DFT results

According to r2SCAN+rVV10, a slab model of the tetragonal Hf0.5Zr0.5O2 (100) surface (P42/nmc, free-standing, 8 cation layers) (indexed using lattice parameters 3.6, 3.6 and 5.2 Å, alternating planes of hafnium and zirconium, uptake of 1 H2O per 37 Å² cell on each face) (remark: not checked against measurements; it may have no barrier to the lower form; sensitive to the arrangement of H; only metastable; the k-mesh can miss a band edge) has an ionisation energy (mean of both faces) of 6.65 eV and an electron affinity (mean of both faces) of 2.10 eV.